Computed values

- Ga₃Tc(NO₂)₄(NO₃)₁₆ (I-4, #82): r2SCAN+rVV10 shear modulus 9 GPa, Young's modulus 24 GPa
- GdAsTe (Pnma, #62): r2SCAN+rVV10 shear modulus 47 GPa, Young's modulus 116 GPa
- Rb2CuTaS4 (Fddd): r2SCAN+rVV10 shear modulus 11 GPa, Young's modulus 28 GPa
- MgAl2Se4 (R-3m): r2SCAN shear modulus 16 GPa, Young's modulus 40 GPa
- CaNi₃Sb₂ (C2/m, #12): r2SCAN shear modulus 38 GPa, Young's modulus 101 GPa
- LaMg₃Ir (Pnma, #62): r2SCAN+rVV10 shear modulus 24 GPa, Young's modulus 62 GPa
- MgCdO₂ (I-42d, #122): r2SCAN shear modulus 32 GPa, Young's modulus 87 GPa
- Zn₁₆Se₁₅Br (Cm, #8): PBEsol shear modulus 22 GPa, Young's modulus 58 GPa
- Ca3Fe2Re2O12 (P1): r2SCAN+U shear modulus 59 GPa, Young's modulus 153 GPa
- Sc₂IrAg (Fm-3m, #225): r2SCAN+rVV10 shear modulus 41 GPa, Young's modulus 112 GPa
- TbThC (R3m): r2SCAN+D4 shear modulus 32 GPa, Young's modulus 82 GPa
- NaCo₂Si₃ (Cmcm, #63): r2SCAN+rVV10 shear modulus 63 GPa, Young's modulus 162 GPa
- HfCuGe (I4/mmm): r2SCAN shear modulus 87 GPa, Young's modulus 219 GPa
- Ag₂HgGeSeS₃ (Cm, #8): r2SCAN shear modulus 15 GPa, Young's modulus 42 GPa
- LiTa₃O₈ (C2/c, #15): r2SCAN shear modulus 69 GPa, Young's modulus 174 GPa
- nickel metasilicate (NiSiO₃) (C2/c, #15): r2SCAN shear modulus 60 GPa, Young's modulus 155 GPa
- Y₂Ni₂Sn (Immm, #71): r2SCAN+rVV10 shear modulus 35 GPa, Young's modulus 94 GPa
- Gd2MoO6 (C2/c): r2SCAN+U+rVV10 shear modulus 57 GPa, Young's modulus 148 GPa
- KSmGeSe₄ (P2₁, #4): r2SCAN+rVV10 shear modulus 15 GPa, Young's modulus 38 GPa
- Mg₂Pt₃In (Cmmm, #65): r2SCAN+rVV10 shear modulus 74 GPa, Young's modulus 191 GPa
- Ga₃Mo(NO₂)₄(NO₃)₁₆ (P1, #1): r2SCAN+rVV10 shear modulus 7 GPa, Young's modulus 19 GPa
- Y₆In₂O (Fm-3m, #225): r2SCAN shear modulus 32 GPa, Young's modulus 83 GPa
- Gd3Pd4Si4 (Immm): r2SCAN+rVV10 shear modulus 70 GPa, Young's modulus 177 GPa
- Nb₃Mo₃AlSn (R3, #146): r2SCAN shear modulus 94 GPa, Young's modulus 244 GPa
- Mn₁₀Sn₃Si₃ (P-62m, #189): r2SCAN shear modulus 46 GPa, Young's modulus 119 GPa
- HfZrNiP (P21/m): r2SCAN shear modulus 100 GPa, Young's modulus 250 GPa
- BaPt₃In₂ (P6/mmm, #191): r2SCAN shear modulus 50 GPa, Young's modulus 129 GPa
- Pb₅Te₄Se (I4/mmm, #139): r2SCAN+rVV10 shear modulus 28 GPa, Young's modulus 69 GPa
- Y₃GeN₂ (P6₃/mmc, #194): r2SCAN shear modulus 82 GPa, Young's modulus 203 GPa
- Ca₃Mg₂Ni₁₃ (R-3m, #166): r2SCAN shear modulus 58 GPa, Young's modulus 150 GPa
- AgCuHgGeS₄ (I-4, #82): r2SCAN+rVV10 shear modulus 20 GPa, Young's modulus 56 GPa
- Ca₃Ni₂Ge₇ (Cmmm, #65): r2SCAN shear modulus 36 GPa, Young's modulus 94 GPa